DFT-r2SCAN predicts that HfZnGa6 (P4/mmm) has a states at the Fermi level of 0.36 per eV per atom.
DFT-r2SCAN gives Ba2PtAuZn6 (Fm-3m) a states at the Fermi level of 0.54 per eV per atom.
r2SCAN+rVV10 predicts that SnGeSe2 (P2_1/m) has a states at the Fermi level of 0.002 per eV per atom.
DFT-r2SCAN gives Ba2Au3Zn (Fmmm) a states at the Fermi level of 0.67 per eV per atom.
DFT-r2SCAN gives Y8RhCu2 (C2/m) a states at the Fermi level of 0.69 per eV per atom.
DFT-r2SCAN gives HfPt3Zn2 (P-3m1) a states at the Fermi level of 0.37 per eV per atom.
DFT-r2SCAN predicts that Hf3Mo2Ga3 (P6_3/mcm) has a states at the Fermi level of 0.36 per eV per atom.
DFT-r2SCAN predicts that Zn5Ga2Al (Pbam) has a states at the Fermi level of 0.28 per eV per atom.
DFT-r2SCAN predicts that Hf2Pd (I4/mmm) has a states at the Fermi level of 0.58 per eV per atom.
DFT-r2SCAN gives LiVPt6 (P4/mmm) a states at the Fermi level of 0.84 per eV per atom.
DFT-r2SCAN predicts that Sr2Rh4SnSb3 (P-4m2) has a states at the Fermi level of 0.55 per eV per atom.
DFT-r2SCAN predicts that Zr3AuS (Cmcm) has a states at the Fermi level of 0.86 per eV per atom.
DFT-r2SCAN predicts that Sr4Cu2Al3 (C2/m) has a states at the Fermi level of 0.57 per eV per atom.
DFT-r2SCAN predicts that CrRh3Ir12 (P4/mmm) has a states at the Fermi level of 0.87 per eV per atom.
r2SCAN+rVV10 gives europium oxybromide (EuOBr) (P4/nmm) a states at the Fermi level of 0.25 per eV per atom.
DFT-r2SCAN gives Cu2ZnAl (P4/mmm) a states at the Fermi level of 0.19 per eV per atom.